## crystal of GaAs with zinc doping of 10^16.4 per cm³, thermally annealed at 400 °C following 600 °C growth at anion share 0.2 under hydrogen at 10^−1 bar
Our DFT code (r²SCAN) results
remark: an upper limit
log10 of the compensating charge density in cm⁻³: 12

## GaAs containing 1.8×10¹⁴ Si atoms/cm³ and strained by +0.3%
VASP (PBEsol) results
binding energy: 22.6 meV
√⟨r²⟩: 4.32 nm
carrier freezeout temperature (Tfo): 41.9 K

## CsLiO in Cmce
optB86b-vdW results
volume per atom: 19.6 A^3/atom

## SiO2: α-quartz with 1 Al, 1 C and 3 H added, and 2 Si removed, in charge state −1, structure 15093f
Our DFT code (PBEsol) results
relative energy (starting structure = 0): 0.17 eV

## Al₅B₁₁Be₄O₂₈ in P1
r2SCAN meta-GGA results
density: 3.09 g/cc
energy above the convex hull of competing phases: 30 meV atom⁻¹
crystal binding energy relative to isolated atoms: 6.61 eV atom⁻¹

## MoSe2: monolayer MoSe2 with 1 C, 1 O and 1 H added, and 1 Se removed, structure d8c86e
Our DFT code (PBEsol) results
relative energy (starting structure = 0): -0.68 eV

## HfPt3 in P63/mmc, (0001) surface
r2SCAN meta-GGA results
vacuum work function: 5.11 eV

## GaIr₂Zr(110) in Fm3̄m
r2SCAN meta-GGA results
surface energy: 1.42 J/m²